Simulation summary

* Bi2SmO4Br [P4/mmm, tetragonal]: MACE-MPA-0 (machine-learned potential) E_form -2.14 eV atom⁻¹
* L10 MnIr, [110]–[001] shear strain: +3.6%: mBEEF density of states N(E) averaged over approximately EF ± 0.4 eV 1.065 states/eV per atom, largest on-site spin moment 3.191 μB, energy difference ΔE with respect to the unstrained lattice 8.430 meV/atom, shear component of the stress tensor 5.729 GPa